| Formula | Symmetry | Theory | Result |
|---|---|---|---|
| RhPd3Au5 | Imm2 | r2SCAN meta-GGA | mean interatomic distance between gold and its 12 nearest neighbouring atoms 2.849 Å |
| PtAuAg10 | Cm | DFT (PBEsol) | mean interatomic distance between gold and its 12 nearest neighbouring atoms 2.860 Å; mean interatomic distance between platinum and its 12 nearest neighbouring atoms 2.852 Å |